First-principles data

Q: What does GGA-PBEsol give for RbBSe3 [P21/c]?
A: The calculated smallest direct gap is 1.593 eV.

Q: What does HSE06@PBE give for the (11-20) surface of In2GaAlN4 [P3m1] (5.1 Å film)?
A: The calculated smallest direct gap is 1.545 eV.

Q: What does rev-vdW-DF2 give for SnGeSe2 [P21/m]?
A: The calculated smallest direct gap is 0.772 eV.

Q: What does LDA give for monoclinic lanthanum borate?
A: The calculated smallest direct gap is 4.225 eV.